Simulation summary

We ran r2SCAN on LiPdGaF<sub>6</sub> (#163) (at 300 K) and found that its 50% quantile of the κ<sub>L</sub>-weighted phonon frequency distribution for a 100 nm grain size is 70 cm-1 and its 90% quantile of the κ<sub>L</sub>-weighted phonon frequency distribution for a 100 nm grain size is 144 cm-1.
We ran r2SCAN on Sr11Ir4O24 (I41/a) (at 300 K) and found that its 50% quantile of the κ<sub>L</sub>-weighted phonon frequency distribution for a 100 nm grain size is 35 cm-1 and its 90% quantile of the κ<sub>L</sub>-weighted phonon frequency distribution for a 100 nm grain size is 166 cm-1.
When FeAl<sub>2</sub> (#70) (at 600 K) is calculated with r2SCAN, the 50% quantile of the κ<sub>L</sub>-weighted phonon frequency distribution for a 100 nm grain size is 146 cm-1 and the 90% quantile of the κ<sub>L</sub>-weighted phonon frequency distribution for a 100 nm grain size is 320 cm-1.
We ran r2SCAN on CoInCr4Se8 (F-43m) (at 600 K) and found that its 50% quantile of the κ<sub>L</sub>-weighted phonon frequency distribution for a 100 nm grain size is 49 cm-1 and its 90% quantile of the κ<sub>L</sub>-weighted phonon frequency distribution for a 100 nm grain size is 137 cm-1.
When beta-B<sub>2</sub>O<sub>3</sub> (at 300 K) is calculated with r2SCAN, the 50% quantile of the κ<sub>L</sub>-weighted phonon frequency distribution for a 100 nm grain size is 245 cm-1 and the 90% quantile of the κ<sub>L</sub>-weighted phonon frequency distribution for a 100 nm grain size is 477 cm-1.
When Ti2Pt2AlSb (I-42d) (at 600 K) is calculated with r2SCAN, the 50% quantile of the κ<sub>L</sub>-weighted phonon frequency distribution for a 100 nm grain size is 65 cm-1 and the 90% quantile of the κ<sub>L</sub>-weighted phonon frequency distribution for a 100 nm grain size is 122 cm-1.
We ran r2SCAN on FeSbS (#14) (at 300 K) and found that its 50% quantile of the κ<sub>L</sub>-weighted phonon frequency distribution for a 100 nm grain size is 92 cm-1 and its 90% quantile of the κ<sub>L</sub>-weighted phonon frequency distribution for a 100 nm grain size is 206 cm-1.
We ran r²SCAN+U on MgV(CO<sub>3</sub>)<sub>2</sub> (#148) (at 300 K) and found that its 50% quantile of the κ<sub>L</sub>-weighted phonon frequency distribution for a 100 nm grain size is 150 cm-1 and its 90% quantile of the κ<sub>L</sub>-weighted phonon frequency distribution for a 100 nm grain size is 271 cm-1.